Within r2SCAN meta-GGA, Ag₂Na₃H₅ [C2/m, no. 12] is found to have a lowest Γ-point phonon frequency excluding acoustic modes (imaginary reported as negative) of -507.7 cm⁻¹, an average ε∞ of 4.010 and a static refractive index n(0) averaged over directions of 2.002.